crystal & case & method & remark & quadrupole coupling C_Q of ⁷¹Ga [MHz] \\
\hline
amorphous Ga2O3 & Ga atom (bonded to 5 O at 1.85 to 2.11 Å), defect-free, quenched sample 1 & LAK on r²SCAN geometries & such values missed their lab check; a learned potential made the glass & -21.3 \\